MgGaAlSeS2Te in P1, triclinic, under biaxial strain of +1.6% in the (001) plane by r2SCAN+SOC => elastic strain energy 1.780 meV per atom, average in-plane normal stress (+ tensile, − compressive) 0.684 GPa
AlB2N3 in Cm, monoclinic, under biaxial strain of -1% in the (001) plane by rev-vdW-DF2 => elastic strain energy 3.000 meV per atom, average in-plane normal stress (+ tensile, − compressive) -5.446 GPa
paraelectric BaAl2O4, [1-100]–[0001] shear strain: +1.8% by DFT (PBEsol) => elastic strain energy 0.048 meV per atom, shear component of the stress tensor 0.164 GPa
Pt2Cu5Ni in I4/mmm, tetragonal, under biaxial strain of +1% in the (100) plane by BEEF-vdW => elastic strain energy 1.815 meV per atom, average in-plane normal stress (+ tensile, − compressive) 2.385 GPa
scheelite-type CaMoO4, uniaxial strain ε = +3% along [110] by PET-OMAD-S (machine-learned potential) => elastic strain energy 3.101 meV per atom, stress along the uniaxial loading direction (positive for tension) 2.555 GPa
Ba3Sc4O9 in R-3, rhombohedral, under biaxial strain of +1.5% in the (11-20) plane by PET-MAD-S 1.6 (machine-learned potential) => elastic strain energy 5.216 meV per atom, average in-plane normal stress (+ tensile, − compressive) 3.760 GPa
Sr4GeTeI2 in P2/m, monoclinic, under uniaxial strain of +3% in the [100] direction, other dimensions fixed by r2SCAN-L => elastic strain energy 4.261 meV per atom, stress along the uniaxial loading direction (positive for tension) 1.343 GPa
Al4C2SSe in I-4, tetragonal, [100]–[001] shear strain: +1.8% by TM => elastic strain energy 1.486 meV per atom, shear component of the stress tensor 1.690 GPa
In2Al4P3As3 in P3m1, trigonal, ε_biax = +2% in the (0001) plane, all other strains zero by DFT (PBEsol) => elastic strain energy 9.727 meV per atom, average in-plane normal stress (+ tensile, − compressive) 3.210 GPa
orthorhombic CsPbBr3, uniaxial strain ε = +1.6% along [001] by PET-OMat-S (machine-learned potential) => elastic strain energy 0.360 meV per atom, stress along the uniaxial loading direction (positive for tension) 0.176 GPa
SrAgO2 in C2/m, monoclinic, uniaxial strain ε = -1.2% along [001] by DFT-LDA => elastic strain energy 0.678 meV per atom, stress along the uniaxial loading direction (positive for tension) -1.093 GPa
Sr2GeO4 in Ama2, -2% biaxial strain in the (010) plane by rigid-ion Morse (force field) => elastic strain energy 2.767 meV per atom, average in-plane normal stress (+ tensile, − compressive) -1.303 GPa
MgCdHg4Te6 in P3m1, trigonal, under biaxial strain of +1.5% in the (0001) plane by DFT (r2SCAN) => elastic strain energy 3.453 meV per atom, average in-plane normal stress (+ tensile, − compressive) 0.974 GPa
wurtzite BeSe, under biaxial strain of +3% in the (11-20) plane by WC => elastic strain energy 15.76 meV per atom, average in-plane normal stress (+ tensile, − compressive) 4.965 GPa
In3GaTe2SeS in Cm, monoclinic, [001]–[010] shear strain: +4.5% by r2SCAN+rVV10 => elastic strain energy 4.639 meV per atom, shear component of the stress tensor 1.054 GPa
pyrite-type MgO2, under biaxial strain of -0.5% in the (001) plane by DFT (PBEsol) => elastic strain energy 0.553 meV per atom, average in-plane normal stress (+ tensile, − compressive) -1.478 GPa
InAlO3 in R3m, rhombohedral, uniaxial strain ε = +1.5% along [11-20] by r2SCAN+rVV10 => elastic strain energy 1.548 meV per atom, stress along the uniaxial loading direction (positive for tension) 3.145 GPa
Cu2HgSiS4 in Pc, monoclinic, [001]–[010] shear strain: +4.5% by DFT (PBEsol) => elastic strain energy 3.287 meV per atom, shear component of the stress tensor 1.242 GPa
zinc blende SiGe, under biaxial strain of +1% in the (111) plane by DFT-LDA => elastic strain energy 2.524 meV per atom, average in-plane normal stress (+ tensile, − compressive) 1.871 GPa
BaCaMgTe3 in Cmcm, -1.5% biaxial strain in the (100) plane by PET-OMat-S (machine-learned potential) => elastic strain energy 2.010 meV per atom, average in-plane normal stress (+ tensile, − compressive) -0.624 GPa
hexagonal diamond Si in P63/mmc, +1.5% biaxial strain in the (0001) plane by PET-OMat-S (machine-learned potential) => elastic strain energy 6.113 meV per atom, average in-plane normal stress (+ tensile, − compressive) 3.003 GPa
GaB3Sb2As2 in Cm, monoclinic, uniaxial strain ε = -2% along [010] by DFT (PBEsol) => elastic strain energy 3.587 meV per atom, stress along the uniaxial loading direction (positive for tension) -2.931 GPa
Cd4Hg2S4TeSe in P1, +4.5% biaxial strain in the (001) plane, other dimensions held by DFT (r2SCAN) => elastic strain energy 38.22 meV per atom, average in-plane normal stress (+ tensile, − compressive) 4.452 GPa
Al2TeSe4 in I4/m, tetragonal, uniaxial strain ε = -2% along [110] by DFT (r2SCAN) => elastic strain energy 1.221 meV per atom, stress along the uniaxial loading direction (positive for tension) -0.749 GPa